DFT results

LuScY2O6 (space group Cm, no. 8) by r²SCAN (remark: doubtful: two programs disagree under PBEsol) => cell angle beta (conventional cell) 107.5 °